Computed values

With GGA-PBEsol, we obtain for Mg4HfSnO8 (magnesium hafnium tin oxide) [F-43m, cubic] a Poisson's ratio νH in the Hill approximation of 0.308, a longitudinal wave speed cL in a polycrystal of 6.616 km/s, an aggregate shear-wave velocity VS of 3.485 km/s and a Debye characteristic temperature from elastic data of 516.5 K.

With GGA-PBEsol, we obtain for LaSn2Sb (lanthanum tin antimonide) [P4/mmm, tetragonal] a min. optical phonon freq. at Γ (imag. as negative) of 63.02 1/cm.

Calculations on CdHg2SSe2 [Cmc21, orthorhombic] with GGA-PBEsol yield a G_VRH of 14.65 GPa, a VRH Young's modulus of 40.32 GPa, a Poisson's ratio νH in the Hill approximation of 0.376, a longitudinal wave speed cL in a polycrystal of 3.219 km/s, an aggregate shear-wave velocity VS of 1.436 km/s and a Debye characteristic temperature from elastic data of 160.0 K.

With PBEsol+SOC, we obtain for alpha-ZrSi [Pnma] (remark: doubtful: it includes the strain energy of another functional's geometry) an E_f of -1.02 eV/atom. Measurements on it find a formation enthalpy of -35.3 kcal/mol (B27, 298 K).